* VFe4Al3 [P4/mmm], Pt substituting for Fe (14-fold site), 1 in 16: DFT-PBEsol (remark: doubtful) total spin magnetic moment of the cell 4.326 μ_B
* TlAu3O6 [C2/m], Pb substituting for Au (site 2 of 2), 1 in 9: DFT-r2SCAN total spin magnetic moment of the cell 1 μ_B, largest atomic spin magnetic moment 0.205 μ_B
* Ga2AlN3 [P-4m2], neutral Ga vacancy (site 2 of 3), 48-atom cell: DFT-r2SCAN total spin magnetic moment of the cell 1 μ_B, largest atomic spin magnetic moment 0.220 μ_B
* Ga8Te3Se5 [P3m1], P substituting for Se (site 5 of 5), 6.67% P: r2SCAN+D3(BJ) (remark: doubtful: the moment doesn't fit the electron count, so bands are partly filled on this k-mesh) total spin magnetic moment of the cell 0.582 μ_B, largest atomic spin magnetic moment 0.091 μ_B
* CrCoLi2O4 [No. 10], Ni(Co), 1 of 8 replaced: DFT-PBEsol (remark: doubtful: the moment doesn't fit the electron count, so bands are partly filled on this k-mesh) total spin magnetic moment of the cell 1.36 μ_B, largest atomic spin magnetic moment 2.307 μ_B
* calcium orthostannate (Ca2SnO4) [No. 55], Y(Sn), 1 of 4 replaced: DFT-r2SCAN total spin magnetic moment of the cell 1 μ_B, largest atomic spin magnetic moment 0.336 μ_B
* TaLaNaKO5 [No. 129], Mo(Ta), 1 of 4 replaced: vdW-DF total spin magnetic moment of the cell 1 μ_B, largest atomic spin magnetic moment 0.730 μ_B
* ordered Cd0.4Zn0.6S0.4Te0.6 [No. 8], Ga(Cd) (next to 4 Te), 1 of 6 replaced: PBEsol+D3(BJ) (remark: doubtful) total spin magnetic moment of the cell 0.225 μ_B, largest atomic spin magnetic moment 0.033 μ_B
* Ca4AsS2Cl [No. 139], Si(As), 1 of 4 replaced: optB88-vdW total spin magnetic moment of the cell 1 μ_B, largest atomic spin magnetic moment 0.206 μ_B
* Mo3Ni2O8 [No. 186], Cr(Ni) (4-fold site), 1 of 4 replaced: DFT-HSE06 (remark: doubtful: the run may have ended in a false, metastable or unconverged electronic or spin state) total spin magnetic moment of the cell 6 μ_B
* Al2Fe3Si3 [No. 2], Nb(Al) (15-fold site), 1 of 8 replaced: DFT-r2SCAN total spin magnetic moment of the cell 2 μ_B, largest atomic spin magnetic moment 0.917 μ_B
* wolframite-type gallium tantalate [No. 13], Ni(Ta), 1 of 4 replaced: DFT-PBEsol total spin magnetic moment of the cell 1 μ_B, largest atomic spin magnetic moment 0.261 μ_B
* Bi2Se2Te, P substituting for Se (6-fold site) in a sheet, 1 in 14: DFT-HSE06 (remark: doubtful) total spin magnetic moment of the cell 1 μ_B
* cinnabar-type HgSe [P3221], Mo substituting for Hg, 1 in 12: rVV10 (remark: doubtful: the moment doesn't fit the electron count, so bands are partly filled on this k-mesh) total spin magnetic moment of the cell 2.222 μ_B, largest atomic spin magnetic moment 1.738 μ_B
* Al2ScB3N6 [No. 8], Sn(Al) (site 2 of 2), 1 of 6 replaced: GAM total spin magnetic moment of the cell 1 μ_B, largest atomic spin magnetic moment 0.361 μ_B
* CZTS (Cu2ZnSnS4) [No. 82], Fe(Zn), 1 of 4 replaced: DFT-r2SCAN total spin magnetic moment of the cell 4 μ_B, largest atomic spin magnetic moment 3.317 μ_B